First-principles data

Calculations on Rb2ZnAsH [P21/m] with HSE06 yield a shortest interatomic distance of 1.715 Å.
With r2SCAN, we obtain for VSiO3 [C2/c] (remark: not the ground state) a shortest interatomic distance of 1.586 Å.